Within r2SCAN, Au3Rb3Sb2 (space group R-3m) is found to have an electronic permittivity by r2SCAN of 8.06.
Within r2SCAN, Cs2CuF6 (space group I4/mmm) (remark: the magnetic order is undecided) is found to have a largest atomic moment of 0.52 μB, a magnetisation of 0.07 T and a lead of parallel spins over the best other order of 0.0 meV per magnetic atom.
Within r2SCAN+rVV10 with independent particles and HSE06's gap, at 589 nm, In2S4Zn (space group Pc) (gap: HSE06, wavelength: 589, thickness: 500) is found to have a refractive index at 589 nm, if that lies below the direct gap of 2.49 and a birefringence at 589 nm, if that lies below the direct gap of 0.032.
Within r2SCAN, BF4Hg (space group C2) is found to have a calculated least direct gap of 3.56 eV.
Zr4TcB2As (space group I4/mcm) was studied in r2SCAN, where its density equals 7.30 g/cm³, its energy above competing phases equals -3 meV/atom, its cohesive energy equals 6.43 eV/atom and its states at Fermi level equals 0.42 per eV per atom.
Within HSE06, F6Rb3Tm (space group Fm-3m) (remark: 4f levels left out) is found to have a calculated least direct gap of 7.97 eV.
Within optB86b-vdW, Br2Pd3S4 (space group C2/m) is found to have an energy of formation of -0.3 eV per atom.
Within PBEsol+DMFT at 600 K with a fixed double counting, paramagnetic, ZrMn6Ge5Si (space group P-6m2) (double counting: fixed, kelvin: 600) is found to have a paramagnet's gap by DMFT of 0.0 eV, a paramagnet's largest lasting local moment along one axis by DMFT of 1.8 μB and a largest instantaneous local moment along one axis by DMFT of 2.54 μB.
Within r2SCAN+rVV10, LiAg3HfSe4 (space group P-43m) is found to have an energy of formation of -0.7 eV per atom.
Within PBE0, AsF6K (space group Fm-3m) is found to have a calculated least direct gap of 9.23 eV, a density of 2.22 g/cm³ and an energy above competing phases of -234 meV/atom.
Br4Cs2F2Pd (space group I4/mmm) was studied in r2SCAN+rVV10, where its volume equals 30 Å³ per atom.
Within PBE, ZrNiSi (space group Pnma) is found to have a density of 6.54 g/cm³, an energy above competing phases of -42 meV/atom, a cohesive energy of 6.09 eV/atom and a states at Fermi level of 0.19 per eV per atom.
Within PBE, BaLi6O6Sn (space group R-3m) is found to have a net moment of 0.0 μB per atom.
Within HSE06 with spin-orbit coupling, CaCd2S3 (space group P-3m1) is found to have a calculated band gap of 2.5 eV.
Within HSE06, Li4BaAs2 (space group R-3m) is found to have a calculated band gap of 1.2 eV.
LuBr3 (space group R-3) was studied in HSE06+D3, where its calculated least direct gap equals 5.39 eV, its density equals 5.42 g/cm³ and its energy above competing phases equals -378 meV/atom. In the lab, LuBr3 (R-3) shows a density of 5.17 g/cm³ (given as specific gravity).
Within RPBE against the same mixture relaxed again, Cs3SrBr5 (space group C2/c) (compare: mixture) is found to have an energy in RPBE above the mixture of its competing phases of -60 meV per atom.
PtTe2I6 (space group P-1) was studied in r2SCAN+rVV10, where its volume equals 38 Å³ per atom.
Within r2SCAN, FeRuTe4 (space group P21/c) is found to have a density of 8.60 g/cm³, an energy above competing phases of 51 meV/atom and a cohesive energy of 3.53 eV/atom.
vacancy-ordered double perovskite Br6Rb2Sn (space group Fm-3m) was studied in HSE06, where its calculated band gap equals 2.2 eV.
MgPd2Ti2 (space group I4/mmm) was studied in r2SCAN, where its net moment equals 0.0 μB per atom.
BaO6PoTe (space group P-6c2) was studied in HSE06, where its calculated band gap equals 4.0 eV.
anti-Ruddlesden-Popper Ca4OP2 was studied in PBE, where its density equals 2.58 g/cm³, its energy above competing phases equals -31 meV/atom and its cohesive energy equals 4.22 eV/atom.
Within r2SCAN, Ni3Ti (space group R-3m) is found to have an energy of formation of -0.5 eV per atom. When Ni3Ti (P63/mmc) is measured, the formation enthalpy is -140.16 kJ/mol, or -0.36317 eV/atom (298 K).